[r2SCAN+SOC] (110)-oriented cubic V3W surface (Fm-3m), film 4.3 angstroms in thickness (remark: doubtful: it includes the strain energy of another functional's geometry): E_surf = 2.93 J m⁻²
[DFT-r2SCAN] (110)-oriented rutile PbO2 surface, film 7.1 angstroms in thickness: E_vac − E_CBM = 7.31 eV
[SevenNet-0 (machine-learned potential)] AlGa3S6 (Cm): bulk modulus B = 27 GPa
[SOGGA] monoclinic Mn2Cl2BrI (Cm), neutral chlorine vacancy (VCl) (site 1 of 2), 24-atom host supercell: total spin moment m_s of the cell = 0.965 μ_B, maximum site-projected spin moment = 4.416 μ_B